According to hybrid DFT (HSE06), Au3TaSe4 (P-43m) has a computed energy band gap of 1.29 eV.
At the DD-r²SCANH level, H4KNa3Pt2 (P-4m2, No. 115) shows a computed energy band gap of 2.92 eV.
At the hybrid DFT (HSE06) level, Al2HfMgN4 (P2/m, No. 10) shows a computed energy band gap of 1.92 eV.
At the hybrid DFT (HSE06) level, BaCuNiSi (P6_3mc, No. 186) shows a computed energy band gap of 0.00 eV.
At the hybrid DFT (HSE06) level, La2Zn (P4/mmm, No. 123) shows a computed energy band gap of 0.00 eV.
At the hybrid DFT (HSE06) level, AuGe (P6_3/mmc, No. 194) shows a computed energy band gap of 0.00 eV.
According to MVS, Mg2STe (I-42d, No. 122) has a computed energy band gap of 3.56 eV.
According to r²SCAN+SOC, Cu2Sn (P-3m1) has a computed energy band gap of 0.00 eV.